Computed values

| compound | space group | method | result |
|---|---|---|---|
| Ru2TaSb | I4/mmm | GGA-PBEsol | density ρ 13.30 g/cc; energy above the convex hull of competing phases 128 meV/atom; Fermi-level density of states 0.39 per eV per atom |
| hexagonal Ba5W4O15 | P63/mmc | r2SCAN+rVV10 | density ρ 8.27 g/cc; energy above the convex hull of competing phases 67 meV/atom; atomization energy per atom 6.47 eV atom⁻¹; Fermi-level density of states 0.19 per eV per atom |
| tetragonal SrMn2N4 | I422 | r2SCAN meta-GGA | density ρ 4.14 g/cc; energy above the convex hull of competing phases 242 meV/atom; atomization energy per atom 4.32 eV atom⁻¹ |
| hexagonal Be4CrN4 | P63mc | r2SCAN meta-GGA | density ρ 3.68 g/cc; energy above the convex hull of competing phases 114 meV/atom; atomization energy per atom 5.17 eV atom⁻¹ |